Calculated properties

When MoN4Zr4 in I4/m is calculated with r2SCAN, the phonon-limited resistivity at 300 K along the best direction is 31.24 μΩ cm.

When the (210) surface of SmPtGa in Pnma is calculated with r2SCAN, the surface energy is 1.20 J/m2.

When the (110) face of As4Ba3Cu4 in Immm is calculated with r2SCAN, the surface energy is 0.52 J/m2.

We ran r2SCAN+rVV10 on the (120) surface of GaAlN2 in Pna21 and found that its ionization energy is 5.87 eV.

When Mg2NiO8Ta2 in C2/c is calculated with r2SCAN, the energy of formation is -2.80 eV/atom.

When CaIn5O8 in F-43m is calculated with Meep, on r2SCAN, the wire-grid extinction ratio at 365 nm is 0.8 dB and the wire-grid transmittance at 365 nm is 92 %.

When defect chalcopyrite zinc aluminum selenide is calculated with r2SCAN+rVV10, the computed Kane energy of the transition across the least direct gap is 7.16 eV.

When Ba2N8Si5 in Pmn21 is calculated with DD-r2SCANH with spin-orbit coupling, the excess of the least direct gap over the band gap by DD-r2SCANH is 0.00 eV.